Calculated properties

| formula | space group | system | functional | remark | unrelaxed cleavage energy (total for both faces) [J/m^2] |
|---|---|---|---|---|---|
| cubic TaN | Fm-3m, cubic | mode I cleavage on (110), both surfaces Ta–N terminated, initial interplanar distance 1.55 Å at the cleavage plane | RPBE on rescaled r2SCAN geometries | not checked against measurements; in r2SCAN the structure is unstable, or nearly so, even before it's strained; the slab has begun to turn into another phase | 4.09 |